Task: estimate the DFT (r2SCAN) result for the lanthanum thorium telluride La2ThTe5 (Pnma).
Answer: net magnetization 0.00 Bohr magnetons per atom

Task: estimate the DFT (PBEsol) result for Ti7C6Te (P63/mmc).
Answer: net magnetization 0.00 Bohr magnetons per atom

Task: estimate the DFT (r2SCAN) result for W7Nb2C8O2 (R3m) (remark: the magnetic order is undecided).
Answer: net magnetization 0.00 Bohr magnetons per atom

Task: estimate the r2SCAN+rVV10 result for MoTeSe (C2/m).
Answer: net magnetization 0.00 Bohr magnetons per atom

Q: What does DFT (r2SCAN) give for Sc8C4N (R-3m)?
A: The net magnetization is 0.08 Bohr magnetons per atom.

Q: What does DFT (r2SCAN) give for the calcium nickel zinc carbide CaNi3ZnC (P6/mmm)?
A: The net magnetization is 0.00 Bohr magnetons per atom.

Q: What does r2SCAN+rVV10 give for PdCO3 (P-3m1)?
A: The net magnetization is 0.00 Bohr magnetons per atom.

Task: estimate the DFT (PBEsol) result for the hafnium indium carbide Hf3In2C2 (P-3m1).
Answer: net magnetization 0.00 Bohr magnetons per atom

Task: estimate the DFT (r2SCAN) result for Fe8CuGa intermetallic (P4/mmm).
Answer: net magnetization 2.11 Bohr magnetons per atom

Q: What does DFT (r2SCAN) give for Ruddlesden-Popper Ba2SnO4 (I4/mmm)?
A: The net magnetization is 0.00 Bohr magnetons per atom.

Task: estimate the r2SCAN+rVV10 result for YSiTe3 (R-3).
Answer: net magnetization 0.00 Bohr magnetons per atom

Task: estimate the DFT (r2SCAN) result for the scandium gallium oxide Sc2Ga4O9 (P-3c1).
Answer: net magnetization 0.00 Bohr magnetons per atom